DFT results

compound  symmetry  method  theoretical band gap [eV]  experiment
AlSrLiF6  F-43m, no. 216  r2SCAN0  11.53  AlSrLiF6 (P-31c): optical gap = 10.4 eV (optical absorption edge)
LiRh6P4  P-6m2  r2SCAN meta-GGA  0.00  -
Cs7RbP8F48  R-3, no. 148  r2SCAN0  11.49  -
MnNiI2  P-4m2, no. 115  HSE06 hybrid DFT  1.65  -